Simulation summary

| Compound | System | Functional | Remark | IR band intensity per simulation cell (electric field along the surface normal) [km/mol] |
|---|---|---|---|---|
| clean (0001) surface of cobalt | band of the symmetric Co-O stretch of O bonded to three Co and Mo (mixed with the Mo-O stretch of O bonded to three Co and Mo; one mode per cell) at the reacting site after the step MoOCl4 → MoOCl3* + Cl*, 0.8 nm² cell | rev-vdW-DF2 | not checked against measurements; the product may have lower forms | 0.5 |